DFT results

| Crystal | Space group | Theory | Remark | Result |
|---|---|---|---|---|
| Ba4Lu6O13 | Iba2 | derived from a search for surface states (r2SCAN) | may differ on a face or cut of like energy | fraction of the bulk semilocal band gap retained at the surface 95 % |
| V8NH2 (001) | C2/m, no. 12 | DFT-r2SCAN | - | surface energy 2.47 J/m^2 |